Simulation summary

An In atom (neighbours O at 2.03, 2.18, 2.19, 2.20, 2.23 and 2.28 Å; nearest metal Ga at 3.11 Å; 4.41 Å from the defect) at an O vacancy with one H 3.7 Å away (charge 0; as H on metal; the missing O was bonded to 2 In and 1 Ga; the metals nearest to the vacant site are In at 2.0 Å, Zn at 2.2 Å, Zn at 2.6 Å, Zn at 2.7 Å and Ga at 2.9 Å) in InGaZnO4 (amorphous, quench rate = 270 K/ps) was studied in HSE06 on r²SCAN geometries (remark: not checked against measurements; a learned potential made the glass; it may ionize in a larger cell; this method's Ga and In couplings were 30 to 70% too small in two measured radicals; the isotropic part lacks core polarization), where its Fermi contact term for ¹¹⁵In equals 105 MHz, its ¹¹⁵In hyperfine interaction along the principal axis of weakest coupling equals 102 MHz, its ¹¹⁵In hyperfine coupling tensor principal component (intermediate in magnitude) equals 102 MHz and its principal ¹¹⁵In hyperfine coupling constant of greatest magnitude equals 111 MHz.

Within LAK on r²SCAN geometries, an In atom (neighbours O at 2.08, 2.12, 2.13, 2.19 and 2.28 Å; nearest metal In at 3.29 Å; 4.27 Å from the defect) at an O vacancy with one H 2.6 Å away (charge 0; as H on metal; the missing O was bonded to 3 In and 1 Zn; the metals nearest to the vacant site are In at 1.8 Å, Zn at 1.9 Å, In at 2.2 Å, In at 2.7 Å and In at 3.4 Å) in indium zinc oxide (amorphous, 2 In per 1 Zn) (remark: not checked against measurements; a learned potential made the glass; the structure isn't a minimum in HSE06; it may ionize in a larger cell; the isotropic part lacks core polarization; this form is never the stable one in HSE06) is found to have a Fermi contact term for ¹¹⁵In of 85.0 MHz, a ¹¹⁵In hyperfine interaction along the principal axis of weakest coupling of 83.0 MHz, a ¹¹⁵In hyperfine coupling tensor principal component (intermediate in magnitude) of 84.0 MHz and a principal ¹¹⁵In hyperfine coupling constant of greatest magnitude of 88.0 MHz.

An In atom (neighbours O at 2.01, 2.08, 2.24 and 2.30 Å; nearest metal Ga at 2.82 Å; 2.66 Å from the defect) with the most spin in its sphere at an O vacancy holding one H (charge 0; as H on metal; the missing O was bonded to 1 In and 2 Ga; nearest metals Ga at 2.0 Å, Ga at 2.3 Å, In at 2.4 Å, In at 2.7 Å and In at 3.5 Å) in amorphous In-Ga oxide (In:Ga = 1:1) was studied in LAK on r²SCAN geometries (remark: not checked against measurements; a learned potential made the glass; the isotropic part lacks core polarization; this form is never the stable one in HSE06), where its Fermi contact term for ¹¹⁵In equals 2722 MHz, its ¹¹⁵In hyperfine interaction along the principal axis of weakest coupling equals 2634 MHz, its ¹¹⁵In hyperfine coupling tensor principal component (intermediate in magnitude) equals 2641 MHz and its principal ¹¹⁵In hyperfine coupling constant of greatest magnitude equals 2892 MHz.

An In atom (neighbours O at 2.18, 2.24, 2.28, 2.34, 2.39 and 2.54 Å; H at 1.82 Å; nearest metal In at 3.26 Å; 1.82 Å from the defect) at an O vacancy with one H 2.3 Å away (charge 0; as H on metal; the missing O was bonded to 3 In; the metals nearest to the vacant site are In at 1.9 Å, In at 2.1 Å, In at 2.2 Å, In at 2.9 Å and In at 3.3 Å) in amorphous In-Zn oxide (In:Zn = 5:1) was studied in LAK on r²SCAN geometries (remark: not checked against measurements; a learned potential made the glass; it may ionize in a larger cell; the isotropic part lacks core polarization; this form is never the stable one in HSE06), where its Fermi contact term for ¹¹⁵In equals 172 MHz, its ¹¹⁵In hyperfine interaction along the principal axis of weakest coupling equals 163 MHz, its ¹¹⁵In hyperfine coupling tensor principal component (intermediate in magnitude) equals 164 MHz and its principal ¹¹⁵In hyperfine coupling constant of greatest magnitude equals 189 MHz.

Within r2SCAN meta-GGA, an In atom (neighbours O at 2.06 and 2.10 Å; H at 2.04 Å; nearest metal Zn at 3.03 Å; 2.04 Å from the defect) with the most spin in its sphere at an O vacancy holding one H (charge 0; as H on metal; the missing O was bonded to 1 In, 1 Ga and 1 Zn; nearest metals Ga at 1.7 Å, Zn at 1.9 Å, In at 2.5 Å, In at 3.7 Å and In at 3.9 Å) in non-crystalline In–Ga–Zn oxide with [In]:[Ga]:[Zn] = 2:1:1 (remark: not checked against measurements; a learned potential made the glass; it may ionize in a larger cell; this method's Ga and In couplings were 30 to 70% too small in two measured radicals; the isotropic part lacks core polarization; this form is never the stable one in HSE06) is found to have a Fermi contact term for ¹¹⁵In of 7224 MHz, a ¹¹⁵In hyperfine interaction along the principal axis of weakest coupling of 7139 MHz, a ¹¹⁵In hyperfine coupling tensor principal component (intermediate in magnitude) of 7140 MHz and a principal ¹¹⁵In hyperfine coupling constant of greatest magnitude of 7392 MHz.

Within HSE06 on r²SCAN geometries, an In atom (neighbours O at 2.04, 2.06, 2.17, 2.22 and 2.57 Å; nearest metal Ga at 3.23 Å; 4.25 Å from the defect) at an O vacancy holding one H (charge 0; as H on metal; the missing O was bonded to 1 In, 1 Ga and 1 Zn; nearest metals In at 1.9 Å, Ga at 1.9 Å, Zn at 2.3 Å, Ga at 3.5 Å and Ga at 3.7 Å) in non-crystalline In–Ga–Zn oxide with [In]:[Ga]:[Zn] = 1:4:1 (remark: not checked against measurements; a learned potential made the glass; it may ionize in a larger cell; this method's Ga and In couplings were 30 to 70% too small in two measured radicals; the isotropic part lacks core polarization; this form is never the stable one in HSE06) is found to have a Fermi contact term for ¹¹⁵In of 849 MHz, a ¹¹⁵In hyperfine interaction along the principal axis of weakest coupling of 843 MHz, a ¹¹⁵In hyperfine coupling tensor principal component (intermediate in magnitude) of 846 MHz and a principal ¹¹⁵In hyperfine coupling constant of greatest magnitude of 858 MHz.

An In atom (neighbours O at 2.12, 2.13, 2.18, 2.25, 2.35 and 2.46 Å; nearest metal Zn at 3.00 Å; 5.98 Å from the defect) at an O vacancy holding one H (charge 0; as H on metal; the missing O was bonded to 2 In and 1 Zn; nearest metals Zn at 1.9 Å, In at 2.1 Å, In at 2.9 Å, In at 3.2 Å and In at 3.4 Å) in indium zinc oxide (amorphous, 1 In per 1 Zn) was studied in HSE06 on r²SCAN geometries (remark: not checked against measurements; a learned potential made the glass; it may ionize in a larger cell; this method's Ga and In couplings were 30 to 70% too small in two measured radicals; the isotropic part lacks core polarization; this form is never the stable one in HSE06), where its Fermi contact term for ¹¹⁵In equals 89.0 MHz, its ¹¹⁵In hyperfine interaction along the principal axis of weakest coupling equals 88.0 MHz, its ¹¹⁵In hyperfine coupling tensor principal component (intermediate in magnitude) equals 88.0 MHz and its principal ¹¹⁵In hyperfine coupling constant of greatest magnitude equals 90.0 MHz.